{"compound": "SiH(CH3)3 adsorbed on Ir(111) precovered with 7.8 Cl per nm²", "system": "1.03 nm² cell", "method": "rev-vdW-DF2", "remark": "this method missed its lab check on clean surfaces; it may split as it lands; the search may have missed a lower arrangement of the layer", "change in E_ads with respect to the pristine surface (positive = less strongly bound) [eV]": 0.13}
{"compound": "Mo((CH3)3CN)2(N(CH3)2)2 adsorbed on Mo(321) precovered with 1.8 (CH3)3CN per nm²", "system": "1.67 nm² cell", "method": "RPBE//rev-vdW-DF2", "remark": "the same calculation in rev-vdW-DF2 missed its lab check on clean surfaces; it may split as it lands; an adsorbed state may be short-lived", "change in E_ads with respect to the pristine surface (positive = less strongly bound) [eV]": 1.10}
{"compound": "CH2OH on Ru(10-15) in the presence of preadsorbed Cp (1.8 × 10¹⁴ cm⁻²)", "system": "1.69 nm² cell", "method": "RPBE//rev-vdW-DF2", "remark": "the same calculation in rev-vdW-DF2 missed its lab check on clean surfaces; the clean surface's cell may differ in width", "change in E_ads with respect to the pristine surface (positive = less strongly bound) [eV]": 0.33}
{"compound": "N2H4 adsorbed on Rh(111) precovered with 2.5 Me-amd per nm²", "system": "1.57 nm² cell, Me-amd: N,N'-dimethylacetamidinate", "method": "optB88-vdW//rev-vdW-DF2", "remark": "the same calculation in rev-vdW-DF2 missed its lab check on clean surfaces; the clean surface's cell may differ in width", "change in E_ads with respect to the pristine surface (positive = less strongly bound) [eV]": 0.18}
{"compound": "SiH3CH3 adsorbed on Ni/Si-terminated NiSi(111) precovered with 1.9 (EtCp) per nm²", "system": "1.54 nm² cell", "method": "optB88-vdW//rev-vdW-DF2", "remark": "the same calculation in rev-vdW-DF2 missed its lab check on clean surfaces; the clean surface's cell may differ in width; it binds differently on the clean surface", "change in E_ads with respect to the pristine surface (positive = less strongly bound) [eV]": 0.11}